When Au2InGaTe4 (Pccm, no. 49) is calculated with r2SCAN meta-GGA, the elastic shear modulus is 11 GPa and the Young's modulus is 27 GPa.

We ran r2SCAN meta-GGA on Cu4Ge11Te13 (Cm) and found that its elastic shear modulus is 21 GPa and its Young's modulus is 53 GPa.

When CsTaW6SbO24(NO2) (R3, no. 146) is calculated with r2SCAN+U, the elastic shear modulus is 64 GPa and the Young's modulus is 162 GPa.

We ran r2SCAN meta-GGA on HfMoC2 (P4/mmm, no. 123) and found that its elastic shear modulus is 197 GPa and its Young's modulus is 483 GPa.

We ran r2SCAN+rVV10 on ordered In0.875Al0.125Sb (F-43m, no. 216) and found that its elastic shear modulus is 23 GPa and its Young's modulus is 60 GPa.

We ran r2SCAN+rVV10 on NH4Na2Tl3Be2InAlF14 (P1) and found that its elastic shear modulus is 17 GPa and its Young's modulus is 44 GPa.

We ran r2SCAN meta-GGA on YHfZr4GeNbO16 (P-42m, no. 111) and found that its elastic shear modulus is 38 GPa and its Young's modulus is 107 GPa.

We ran r2SCAN+rVV10 on CuSi4O8N2Cl (P21/m, no. 11) and found that its elastic shear modulus is 20 GPa and its Young's modulus is 52 GPa.